Simulation summary

PBEsol+SOC predicts that tetragonal HfAu (#129) has a phonon energy below which half of the resistivity at 77 K lies of 10 meV.
DFT-r2SCAN predicts that tetragonal NiCu2Zn (#123) has a phonon energy below which half of the resistivity at 77 K lies of 16 meV.
DFT-r2SCAN gives tetragonal SrLa2Ag3 (#123) a phonon energy below which half of the resistivity at 77 K lies of 6.3 meV.
DFT-r2SCAN gives orthorhombic LuNiGe2 (#63) a phonon energy below which half of the resistivity at 77 K lies of 10 meV.
PBEsol+SOC predicts that cubic HfTi3N4 (#221) has a phonon energy below which half of the resistivity at 77 K lies of 22 meV.
PBEsol+SOC predicts that tetragonal Ir2ZrIn (#139) has a phonon energy below which half of the resistivity at 77 K lies of 12 meV.
DFT-r2SCAN predicts that hexagonal Zr5AlSn3 (#193) has a phonon energy below which half of the resistivity at 77 K lies of 11 meV.
DFT-PBEsol predicts that monoclinic Zr7As4 (#12) has a phonon energy below which half of the resistivity at 77 K lies of 14 meV.
DFT-r2SCAN predicts that BaAl2 (Fd-3m) has a phonon energy below which half of the resistivity at 77 K lies of 12 meV.
PBEsol+SOC predicts that Bi-IV has a phonon energy below which half of the resistivity at 77 K lies of 3.6 meV.
DFT-r2SCAN predicts that tetragonal ErGa6 (#125) has a phonon energy below which half of the resistivity at 77 K lies of 7.3 meV.
DFT-r2SCAN predicts that cubic Ni2Zn3Si (#227) has a phonon energy below which half of the resistivity at 77 K lies of 16 meV.
DFT-r2SCAN predicts that trigonal Co2AlSi2 (#164) has a phonon energy below which half of the resistivity at 77 K lies of 25 meV.
PBEsol+SOC predicts that hexagonal BaAu5 (#191) has a phonon energy below which half of the resistivity at 77 K lies of 6.6 meV.
DFT-r2SCAN predicts that orthorhombic HfTi2O (#65) has a phonon energy below which half of the resistivity at 77 K lies of 18 meV.
DFT-PBEsol predicts that SrRh2As2 (P21/c) has a phonon energy below which half of the resistivity at 77 K lies of 11 meV.